DFT results

optPBE-vdW predicts that TaMoAsBi in Imm2, No. 44 has a density of states within about 0.2 eV of the Fermi energy of 0.771 states/eV per atom and a Fermi-surface average of v$_F$ of 3.442 10⁵ m/s. WC gives InGa3BAs5 in R3m (at 8 GPa) a density of states within about 0.2 eV of the Fermi energy of 0.028 states/eV per atom.